Simulation summary

- C1b MnNiSb, neutral Mn(Ni) center, supercell size: 24 atoms: DFT-PBEsol (remark: doubtful) density of states N(E) averaged over approximately EF ± 0.4 eV 0.339 states/eV per atom, degree of spin polarisation around EF 72.08 %, net spin magnetic moment per cell 29 μ_B, maximum atom-resolved spin moment 3.601 μ_B
- B₆Cr₂Th (space group Immm), F(B) center (site 2 of 2), doped with 5.56% fluorine: r2SCAN+rVV10 density of states N(E) averaged over approximately EF ± 0.4 eV 0.427 states/eV per atom
- AsGa₂N (space group R3m), C(N) center, site fraction 1/7: DFT-PBEsol density of states N(E) averaged over approximately EF ± 0.4 eV 0.130 states/eV per atom
- NOTiZr (space group R3m): DFT-PBEsol density of states N(E) averaged over approximately EF ± 0.4 eV 0.411 states/eV per atom
- jacutingaite (HgPt₂Se₃), Au(Pt) center (6-fold site), doped with 12.5% gold: DFT-PBE density of states N(E) averaged over approximately EF ± 0.4 eV 0.223 states/eV per atom
- Ag₃Sb (space group Pmm2): DFT-r2SCAN density of states N(E) averaged over approximately EF ± 0.4 eV 0.255 states/eV per atom
- Ti5Si3 (space group P63/mcm), neutral Si vacancy, 32-atom cell: DFT-r2SCAN density of states N(E) averaged over approximately EF ± 0.4 eV 0.757 states/eV per atom
- AgAuCd₄Li₂ (space group R3m), neutral v(Cd) center (next to 1 Ag, 1 Au and 6 Li), supercell size: 32 atoms: TPSS density of states N(E) averaged over approximately EF ± 0.4 eV 0.302 states/eV per atom
- NbW2MoS8 (space group P3m1), In substituting for W (site 1 of 2), 1 in 6: DFT (LDA) density of states N(E) averaged over approximately EF ± 0.4 eV 0.291 states/eV per atom
- RuNiSi2 (space group P4/mmm), Ir substituting for Ru, 1 in 8: revPBE density of states N(E) averaged over approximately EF ± 0.4 eV 0.376 states/eV per atom
- CGe₃ (space group P6₃mc), neutral v(Ge) center (next to 3 C), supercell size: 32 atoms: GFN1-xTB (tight binding) density of states N(E) averaged over approximately EF ± 0.4 eV 0.161 states/eV per atom
- NiAs-type CuSn: DFT-PBEsol density of states N(E) averaged over approximately EF ± 0.4 eV 0.314 states/eV per atom
- L12 FeNi₃ (space group Pm3̄m): DFT-r2SCAN density of states N(E) averaged over approximately EF ± 0.4 eV 0.622 states/eV per atom, degree of spin polarisation around EF -59.22 %, maximum atom-resolved spin moment 3.140 μ_B [expt.: ordered moment 2.97 μB (Cu3Au type (L1_2), for Fe, 298 K, neutron diffraction and magnetization)]
- N₂NbTi (space group I4₁/amd): DFT (LDA) density of states N(E) averaged over approximately EF ± 0.4 eV 0.477 states/eV per atom
- Hf₃S₄Se₃TeZr (space group Cm): PBE+D3(BJ) (remark: doubtful) density of states N(E) averaged over approximately EF ± 0.4 eV 0.120 states/eV per atom
- GeMo₃Si₅ (space group Fmm2), Sb(Si) center (next to 3 Ge, 5 Mo and 2 Si), site fraction 1/15: r2SCAN+SOC density of states N(E) averaged over approximately EF ± 0.4 eV 0.158 states/eV per atom
- O₃RuSr (space group Cmcm), neutral v(Ru) center, supercell size: 30 atoms: DFT-PBEsol density of states N(E) averaged over approximately EF ± 0.4 eV 0.696 states/eV per atom
- YTiZr2 (space group P3m1): DFT-r2SCAN density of states N(E) averaged over approximately EF ± 0.4 eV 1.165 states/eV per atom
- ThCr4Al8 (space group I4/mmm): LAK density of states N(E) averaged over approximately EF ± 0.4 eV 0.516 states/eV per atom, degree of spin polarisation around EF -13.49 %, maximum atom-resolved spin moment 1.280 μ_B
- Ag₃Au₂CuSn₆ (space group R3̄): LAK density of states N(E) averaged over approximately EF ± 0.4 eV 0.345 states/eV per atom
- Ni₆Pt₃TaTi₂ (space group Pmm2): DFT-PBE density of states N(E) averaged over approximately EF ± 0.4 eV 0.568 states/eV per atom
- MoTe₄V (space group P6̄m2), neutral native vanadium interstitial, supercell size: 24 atoms: rev-vdW-DF2 density of states N(E) averaged over approximately EF ± 0.4 eV 0.405 states/eV per atom, degree of spin polarisation around EF -35.72 %, net spin magnetic moment per cell 2.583 μ_B, maximum atom-resolved spin moment 0.841 μ_B
- BaSr (space group Pm3̄m), Na(Ba) center, site fraction 1/16: DFT-r2SCAN density of states N(E) averaged over approximately EF ± 0.4 eV 1.428 states/eV per atom
- MoSi₄W (space group Cmmm), neutral v(Si) center (next to 3 Mo, 5 Si and 2 W), supercell size: 48 atoms: DFT-PBEsol density of states N(E) averaged over approximately EF ± 0.4 eV 0.248 states/eV per atom